First-principles data

r²SCAN predicts that a neutral Sb-on-V antisite in NbVGe2Sb2 (space group P4mm) (24-atom cell, from the pure elements) has a defect formation enthalpy ΔHf of 4.75 eV.
r²SCAN predicts that the neutral Va_Ba defect in BaNpP2O8 (space group #15) (48-atom simulation cell, with respect to the elemental phases) (remark: doubtful: it includes the strain energy of another functional's geometry) has a defect formation enthalpy ΔHf of 10.40 eV.
r2SCAN+D3(BJ)-ATM predicts that the neutral In_Ti defect in Ti6PtIn (space group #200) (32-atom simulation cell, with respect to the elemental phases) (remark: doubtful: it includes the strain energy of another functional's geometry) has a defect formation enthalpy ΔHf of 0.45 eV.
PBEsol predicts that the neutral Ge_Se defect in Cu2GeSeTe2 (space group #36) (36-atom simulation cell, with respect to the elemental phases) (remark: doubtful: it relaxed to a cell whose proportions differ from the given one's by over 8%) has a defect formation enthalpy ΔHf of 0.64 eV.
PET-MAD-S 1.6+D3(BJ) (machine-learned potential) predicts that the neutral Va_Te defect (7-fold site) in Na2PtTe2 (space group #36) (30-atom simulation cell, with respect to the elemental phases) has a defect formation enthalpy ΔHf of 2.72 eV.
SevenNet-0 (machine-learned potential) predicts that the neutral As_Gd defect in GdZnAsO (space group #129) (32-atom simulation cell, with respect to the elemental phases) has a defect formation enthalpy ΔHf of 6.17 eV.
r²SCAN gives the neutral Va_Au defect in Sr2AuGe3 (space group #69) (24-atom simulation cell, with respect to the elemental phases) a defect formation enthalpy ΔHf of 1.33 eV.
HSE06 gives the neutral Va_As defect in KAsS3 (space group #4) (30-atom simulation cell, with respect to the elemental phases) (remark: doubtful: it includes the strain energy of another functional's geometry) a defect formation enthalpy ΔHf of 1.88 eV.
SevenNet-0 (machine-learned potential) gives the neutral Yb_Cu defect in Yb3Cu4Si4 (space group #12) (33-atom simulation cell, with respect to the elemental phases) a defect formation enthalpy ΔHf of 1.12 eV.
r2SCAN+rVV10 predicts that a neutral Se vacancy (site 3 of 3) in TaWSSe3 (space group P-6m2) (36-atom cell, from the pure elements) has a defect formation enthalpy ΔHf of 3.54 eV.
SG4 gives a neutral F interstitial in Ge15C (space group P1) (32-atom cell, C-rich) (remark: doubtful: it includes the strain energy of another functional's geometry) a defect formation enthalpy ΔHf of -1.66 eV.
r²SCAN predicts that the neutral Va_Ga defect (4-fold site) in zinc gallium oxide (space group #74) (28-atom simulation cell, with respect to the elemental phases) has a defect formation enthalpy ΔHf of 8.88 eV.
r2SCAN+D3(BJ) gives a neutral I vacancy in La2PbI2 (space group P-3m1) (35-atom cell, from the pure elements) (remark: doubtful) a defect formation enthalpy ΔHf of 3.73 eV.
PET-OMAD-S (machine-learned potential) predicts that the neutral Va_Pd defect (site 2 of 3) in LaPd6Cu6 (space group #12) (26-atom simulation cell, with respect to the elemental phases) has a defect formation enthalpy ΔHf of 1.32 eV.
r2SCAN-L predicts that the neutral Va_Zr defect (next to 1 C and 2 O) in Zr4CO (space group #10) (24-atom simulation cell, with respect to the elemental phases) (remark: doubtful: it includes the strain energy of another functional's geometry) has a defect formation enthalpy ΔHf of 2.94 eV.
r²SCAN gives a neutral Tl vacancy in Tl2Au4S3 (space group Pmmn) (36-atom cell, from the pure elements) a defect formation enthalpy ΔHf of 1.73 eV.